Simulation summary

La5Cu2Ag5 (C2/m)
functional: DFT-r2SCAN
interband contribution to ε_2 at 0.5 eV: 96
interband contribution to ε_2 at 0.75 eV: 57
interband contribution to ε_2 at 1 eV: 43
interband contribution to ε_2 at 1.25 eV: 30
interband contribution to ε_2 at 1.5 eV: 22
interband contribution to ε_2 at 2 eV: 9.3

Ca2Ni3CuP4 (No. 115)
functional: DFT-r2SCAN
interband contribution to ε_2 at 3 eV: 7.3
interband contribution to ε_2 at 5 eV: 9.0

Ru4Ir5 (No. 139)
functional: DFT-r2SCAN
interband contribution to ε_2 at 0.5 eV: 129
interband contribution to ε_2 at 0.75 eV: 62
interband contribution to ε_2 at 1 eV: 58
interband contribution to ε_2 at 1.25 eV: 48
interband contribution to ε_2 at 1.5 eV: 46
interband contribution to ε_2 at 2 eV: 41

Ca2Pt4CuSb3 (P-4m2)
functional: DFT-r2SCAN
interband contribution to ε_2 at 3 eV: 10
interband contribution to ε_2 at 5 eV: 6.4